When Si5C3Ge2 (I-4m2) is calculated with HSE06, the lowest ω_opt(Γ) (< 0 if imaginary) is 81.59 cm^-1. We ran r²SCAN+D3(BJ)-ATM on Li2InBr3 (P-4m2) (at 4 GPa) and found that its lowest ω_opt(Γ) (< 0 if imaginary) is 31.97 cm^-1, its ⟨ε_∞⟩ is 4.163, its directionally averaged long-wavelength refractive index is 2.040 and its signed birefringence (n_ε − n_ω) is -0.149. We ran GFN1-xTB (tight binding) on TiWS3Se (P3m1) (remark: doubtful: it relaxed to a cell whose proportions differ from the given one's by over 8%) and found that its lowest ω_opt(Γ) (< 0 if imaginary) is 16.75 cm^-1. When K3RbGe2As4 (Cm) (-2% uniaxial strain along [100]) is calculated with PBEsol, the lowest ω_opt(Γ) (< 0 if imaginary) is 55.56 cm^-1.